Simulation summary

At the ωB97M-V//ωB97X-D3(BJ) level, gaseous SiF(NH2)3 (name: triaminofluorosilane) shows a N 2p weight in the hole orbital created by vertical ionization of 98 % and a hole-orbital RMS radius (vertical ionisation) of 1.8 Å.
According to ωB97M-V//ωB97X-D3(BJ), gaseous NtBu (name: tert-butylnitrene) has a N 2p weight in the hole orbital created by vertical ionization of 72 %, a C 2p weight in the hole orbital created by vertical ionization of 22 % and a hole-orbital RMS radius (vertical ionisation) of 1.4 Å.
At the ωB97M-V//ωB97X-D3(BJ) level, gaseous Co(NH2)2 (name: diamidocobalt) (remark: spin-contaminated) shows a N 2p weight in the hole orbital created by vertical ionization of 87 %, a Co 3d weight in the hole orbital created by vertical ionization of 12 % and a hole-orbital RMS radius (vertical ionisation) of 1.4 Å.